Computed values

crystal, system, method, remark, binding energy Eb of the indium 3d5/2 level with respect to the vacuum level of the surface without adsorbates (calibrated to one measured line) [eV]
adsorbate-free In₂O₃(111) in the bixbyite structure, "surface In atom (bonded to 5 O, and to O of the adsorbate; 1.1 Å below the adsorbate-free surface's top heavy atom) beside intact adsorbed MoO2Cl2, coverage 0.56 per nm²", r2SCAN ΔSCF on r2SCAN+rVV10 geometries, "its lab check passed, but had no case like this; its calibration, in a metal, may not carry over; at best metastable, as a reacted form is lower", 449.90